Computed values

compound, space group, system, theory, remark, result, experiment
TaWMo4, "Cmmm, no. 65", -1% biaxial strain in the (010) plane, EAM (force field), -, minimum optical phonon frequency ω_min at the Γ point (imaginary modes negative) 134.8 1/cm, -
Sr2MnHgO2Se2, "Cm, no. 8", -, DFT-r2SCAN, -, highest Γ-point phonon frequency of the simulation cell 590.5 1/cm; maximum atom-resolved spin moment 3.899 μB, -
Ti3N2, "R-3c, no. 167", -, optB86b-vdW, -, volume 11 A^3/atom, -
Hf2TiSe3S3, "P1, no. 1", at 3 GPa, HSE06+D3(BJ), -, volume 20 A^3/atom, -
CsRbNaAlH6, "F-43m, no. 216", -, r2SCANh, doubtful: it includes the strain energy of another functional's geometry, formation energy referenced to the Fm-3m phases of Rb2NaAlH6 and Cs2NaAlH6 4.554 meV atom⁻¹, -
KAgCl2 (potassium dichloroargentate), "R-3m, no. 166", on the lattice of KAuCl2, DFT-HSE06, -, computed bandgap energy 5.0 eV, -
SrCaSb2O4Cl2, Amm2, -, DFT-HSE06, -, minimum optical phonon frequency ω_min at the Γ point (imaginary modes negative) 85.46 1/cm, -
Cs3RbS2, "P-4m2, no. 115", at 0.5 GPa, DFT-r2SCAN, -, static εr 6, -
Zn2SSe, "P-4m2, no. 115", at 3 GPa, DFT-PBEsol, -, computed bandgap energy 1.7 eV, -
Ti3RuCN3, "Pmm2, no. 25", -, SevenNet-l3i5 (machine-learned potential), -, minimum optical phonon frequency ω_min at the Γ point (imaginary modes negative) 47.72 1/cm, -
WTa, Fd-3m, on the lattice of WMo, HSE03, -, computed bandgap energy 0.0 eV, -
In8P3As4Sb, "Pm, no. 6", -, DFT-HSE06, -, effective mass of electrons 0.04 m₀, -
RbCuS, "P63/mmc, no. 194", -, DFT-PBEsol, -, effective mass of electrons 0.13 m₀, -
In2Al3P5, "I-4m2, no. 119", -, PET-MAD-S 1.6 (machine-learned potential), without LO-TO splitting, highest-frequency Γ mode without LO–TO splitting 452 1/cm, -
CaNi4S4O4, "C2/m, no. 12", -, DFT-PBEsol, -, bulk modulus B 98 GPa, -
ZrAuGa, "F-43m, no. 216", -, DFT-r2SCAN, -, effective mass of electrons 0.45 m₀, -
ZrSnTi2Te8, "C2/m, no. 12", -, DFT (LDA), -, N(E) within ~0.4 eV of EF 0.536 states/eV per atom, -
AlSc2In3N6, P3m1, -, DFT-r2SCAN, -, volume 11 A^3/atom, -
MgB2C2, "Pnnm, no. 58", +3.6% shear strain between [010] and [001], DFT-HSE06, -, computed smallest valence-to-conduction band gap at the same k-point 2.610 eV, -
AuAgSn, "P4/nmm, no. 129", -, DFT-PBEsol, -, volume 20 A^3/atom, -
In3Al2NP4, R3m, -, DFT-HSE06, doubtful: it includes the strain energy of another functional's geometry, formation energy -0.4 eV atom⁻¹, -
Cu3Au-type NbIr3, -, -, PET-OMAD-S (machine-learned potential), without LO-TO splitting, highest-frequency Γ mode without LO–TO splitting 164 1/cm, -
Cu2GeSTeSe, "P21, no. 4", -, PBE0-1/3+SOC, -, volume 22 A^3/atom, -
hcp Ni, P63/mmc, +3% shear strain between [1-100] and [11-20], r2SCAN+rVV10, -, computed bandgap energy 0.0 eV, "unstrained Ni (Fm-3m): band gap 0 eV (a metal, no gap)"